DFT results

Within r2SCAN+rVV10 shifted to the HSE06 gap, C10H6O6 in C2/c is found to have a refractive index at 589 nm (at 38° from c) of 1.58, a refractive index at 589 nm (along b) of 1.91 and a refractive index at 589 nm (at 31° from a) of 2.21.

Within r²SCAN, Au2GaYZn2 in P-3m1 is found to have an interband ε2 (3 eV) of 8.7 and an interband ε2 (5 eV) of 6.0.

Cu2Se2SnTe2Zn in C2 was studied in r2SCAN+rVV10, where its field gradient Vzz (Cu) equals -1.32 ×10²¹ V/m², its field gradient's asymmetry (Cu) equals 0.19, its quadrupole coupling size (Cu) equals 7.03 MHz, its highest NQR line (Cu) equals 3.54 MHz, its field gradient Vzz (Zn) equals -0.72 ×10²¹ V/m² and its field gradient's asymmetry (Zn) equals 0.50.

CaZn2Br6·6H2O in C2/m was studied in r2SCAN+rVV10, where its hole mass (along c) equals 1.1 m_e, its hole mass (normal to the bc plane) equals 6.9 m_e and its hole mass (along b) equals 12 m_e.